rSCAN predicts that a two-dimensional structure of ordered W0.5Mo0.5S2 (remark: doubtful: the gap is so narrow that the bands may be crossed or inverted) has a computed band-gap energy of 0.05 eV.

revPBE predicts that the (111) surface of Ru [Fm-3m] (13.0 Å film) has a computed band-gap energy of 0.00 eV. In the lab, bulk Ru (phase not stated) shows a band gap of 0 eV (a metal, no gap).

DFT-HSE06 predicts that InSc2N3 [P2_1/m, no. 11] has a computed band-gap energy of 2.35 eV.

DFT-PBEsol gives AlSc2N3 [C2/m, no. 12] a computed band-gap energy of 0.31 eV.

DFT-PBEsol gives an Al2GaIn2As5(11-20) slab [R3m, no. 160] (4.1 Å thick film) a computed band-gap energy of 1.64 eV.

DFT-PBEsol predicts that a ZnCd2S2Se(100) slab [Imm2, no. 44] (8.1 Å thick film) has a computed band-gap energy of 1.74 eV.

DFT-PBEsol gives a NaCl-type LiH(110) slab (9.9 Å thick film) a computed band-gap energy of 2.69 eV.

HSE06@PBE gives InAl3P4 [Cm] a computed band-gap energy of 2.40 eV.